First-principles data

* fluorite-type Al$_{2}$Cu, (110) facet, 6.1 Å film: PBEsol surface energy 1.46 J/m²
* KHg2 (space group Imma), (110) surface, 8.6 Å film: r²SCAN work function 2.72 eV
* GST-124 (space group R-3m), $\mathrm{V_{Ge}}^{0}$, 28-atom cell: r²SCAN density of states within about 0.4 eV of the Fermi level 0.411 states/eV per atom
* GeNi$_{4}$PtSi$_{2}$Ti$_{4}$ (space group Pm): PBE energy of mixing from Ti2Ni2GeSi and Ti2Ni2PtSi in the P21/m structure 17.50 meV/atom
* 4H-stannic sulfide (space group P6$_{3}$mc), freestanding sheet, 1 layer: r²SCAN electron affinity 5.19 eV; vs experiment: SnS2 (P-3m1): electron affinity 4.16 eV (single crystal, 300 K, slight surface contamination, possible band bending, XPS and IPES)
* KLi$_{6}$NaO$_{8}$Pb$_{2}$ (space group P1): B3LYP calculated gap between filled and empty levels 3.187 eV
* cotunnite-type calcium dihydride, (010) facet, 3.5 Å film: PBEsol electron affinity 1.87 eV
* Bi$_{2}$GeTe$_{4}$ (space group R-3m), $\mathrm{Ga_{Ge}}$, 1 in 4: LDA substitution energy -0.15 eV
* MgO$_{2}$Zn (space group P4/mmm), (110) facet, 8.5 Å film: rigid-ion Morse (force field) surface energy 1.05 J/m²
* Hf2ZrTa3N6 (space group P3m1), Nb substituting for Ta (site 3 of 3), 16.7% Nb: LDA density of states within about 0.4 eV of the Fermi level 0.305 states/eV per atom
* InSbTe$_{3}$ (space group P-1), $\mathrm{Ge_{In}}$, 1 in 6: PBE+D3(BJ) lattice constant a 4.225 Å, lattice constant b 7.353 Å, lattice constant c 10.11 Å, mean distance from the doped site to its 6 nearest neighbours 3.003 Å, change in volume per atom -0.772 %
* InAlN2 (space group P3m1), (11-20) surface, 10.0 Å film: HSE06 calculated band gap 2.01 eV; vs experiment: Al0.5In0.5N (alloy, wurtzite, P63mc): optical gap 2.56 eV (film, sputtered on sapphire, degenerate n-type 10^20-10^21 cm-3, Burstein-Moss shifted)
* Al$_{2}$GaInSe$_{6}$ (space group R3): PET-OMAD-S (machine-learned potential) formation energy -0.60 eV per atom
* CoCuNi, film, in (100) orientation,, about 12 Å thick ({0001} on the underlying hexagonal axes), with Ru for the outermost Co: PBEsol magnetic moment 0.54 μB per atom
* α-zirconium, (0001) facet, 7.8 Å film: PBEsol density of states within about 0.2 eV of the Fermi level 1.658 states/eV per atom
* InLi$_{2}$O$_{4}$Sc (space group I-4m2): r²SCAN elastic Debye temperature 574.1 K
* hexagonal WC (space group P-6m2): PW91 calculated band gap 0.00 eV; vs experiment: band gap 0 eV (a metal, no gap)
* magnesium aluminium hydride, $\mathrm{Pb_{Al}}$ in a sheet, 1 in 8: PBEsol (remark: doubtful) net spin moment of the cell 0.500 μB, largest spin moment on one atom 0.070 μB
* zinc blende tantalum(IV) carbide, (110) facet, 10.2 Å film: r²SCAN density of states within about 0.2 eV of the Fermi level 0.351 states/eV per atom
* ilmenite sodium metaniobate, (10-11) facet, 8.9 Å film: r²SCAN ionization energy 6.74 eV
* AsGa$_{6}$P$_{5}$ (space group C2): PBEsol electron effective mass 0.09 electron masses
* NbO$_{8}$TaY$_{2}$ (space group C2): HSE06@PBE calculated widest gap near the Fermi level 5.653 eV, calculated gap between filled and empty levels 5.653 eV
* CoFe$_{3}$Ni$_{2}$ (space group C2/m): PBEsol (remark: doubtful: it includes the strain energy of another functional's geometry) formation energy -0.01 eV per atom
* C$_{4}$Hf$_{3}$Ti (space group C2/m), $\mathrm{Hf_{Ti}}^{0}$, 32-atom cell: r²SCAN density of states within about 0.4 eV of the Fermi level 0.128 states/eV per atom